[r²SCAN] CaPt2AlGe [P4/nmm], neutral Al monovacancy (V_Al), supercell of 30 atoms: D(E) averaged from about 0.4 eV below to about 0.4 eV above EF = 0.493 states/eV per atom
[HSE06] Rb2Ag2GeS4 [C2/c]: length of lattice vector a = 7.686 angstrom, b-axis length = 22.51 angstrom, c lattice constant = 6.399 angstrom
[HSE06+D3(BJ)] BiSb7O4S8 [I4mm] (remark: doubtful): theoretical energy band gap = 0.52 eV
[PBEsol] Ga6Sn [P4/nbm], (101) face, 4.7 Å thick layer: surface energy σ = 0.55 J/m2
[rVV10] Bi4STe5 [P1], As at the Te position (As_Te) (site 5 of 5), 1/15 substitution: substitution energy = 0.95 eV
[r2SCAN+D3(BJ)] Bi2O2ClBr [P4mm], Pb at the Bi position (Pb_Bi) (site 2 of 2), 1/8 substitution: total spin moment per cell = 0.999 μ_B, largest single-site spin moment (m_max) = 0.211 μ_B
[r²SCAN] Ag12InAu3 [Im-3m]: atomic volume = 17.6 Å³ per atom
[LDA] Ca5Mg4Al [P4/mmm], (110) surface, 8.2 Å film (remark: doubtful: it includes the strain energy of another functional's geometry): surface energy σ = 0.69 J/m2
[r²SCAN] NiSe [P42/mnm], (100) face, 9.6 Å thick layer: theoretical energy band gap = 0.00 eV
[r²SCAN] Cd2OS [P3m1], neutral Cd interstitial, 36-atom cell, from the pure elements (remark: doubtful): formation energy = 1.12 eV
[MS1] Co5Sn7 [I4mm], Ru at the Co position (Ru_Co) (9-fold site), 1/15 substitution (remark: doubtful: it includes the strain energy of another functional's geometry): substitution energy = -0.02 eV
[r²SCAN] scheelite-type LuVO4 [I41/a], Sr substituting for Lu, 1 in 4: length of lattice vector a = 5.025 angstrom, c lattice constant = 11.25 angstrom, mean dopant–neighbour distance over the 8 closest atoms = 2.497 angstrom, per-atom volume change ΔV/V0 = 4.680 %
[SCAN+rVV10] Bi3Se3O [P63/m], Cl substituting for O, 1 in 4 (remark: doubtful): D(E) averaged from about 0.4 eV below to about 0.4 eV above EF = 0.276 states/eV per atom
[GW (G0W0 from PBE)] SbSeCl [P21/m]: theoretical min. direct gap = 1.661 eV
[HSE06] Ru3Rh [P63/mmc], Pt at the Ru position (Pt_Ru), 1/18 substitution: substitution energy = 0.23 eV
[r2SCAN+D3(BJ)] low cordierite Mg2Al4Si5O18, neutral antisite Mg on the Al sublattice (Mg_Al) (site 1 of 2), supercell of 58 atoms: theoretical maximum gap around the Fermi energy = 5.645 eV, theoretical HOMO-LUMO energy gap ΔEHL = 0.000 eV
[PBEsol] VW2Ge3Si3 [I4mm]: bulk modulus = 195 GPa
[r²SCAN] delafossite YCuO2 [R-3m], (10-10) face, 5.1 Å thick layer (remark: doubtful): workfunction = 4.08 eV
[r2SCAN+SOC] HfV2P [Cmcm], neutral vanadium monovacancy (v_V), supercell of 24 atoms: D(E) averaged from about 0.4 eV below to about 0.4 eV above EF = 0.679 states/eV per atom
[r²SCAN] Pb3S2Se [Immm] (remark: doubtful): hole effective mass (harmonic mean over directions) = 0.143 m_0
[HSE06] MgYPd2 [P4/mmm], Pb at the Mg position (Pb_Mg), 1/8 substitution: D(E) averaged from about 0.4 eV below to about 0.4 eV above EF = 0.352 states/eV per atom
[HSE06] A15 V3Sb [Pm-3n], Pb substituting for Sb, 1 in 8: D(E) averaged from about 0.4 eV below to about 0.4 eV above EF = 0.405 states/eV per atom
[HISS] YSc3CNS2 [C2/m]: D(E) averaged from about 0.4 eV below to about 0.4 eV above EF = 0.212 states/eV per atom, ΔH_mix relative to Y4CNS2 (P2/m) and Sc4CNS2 (P2/m) = 44.48 meV/atom
[rVV10] delta-GaSe [P63mc], Pb at the Ga position (Pb_Ga) (site 2 of 4), 1/24 substitution (remark: doubtful): total spin moment per cell = 0.250 μ_B, largest single-site spin moment (m_max) = 0.036 μ_B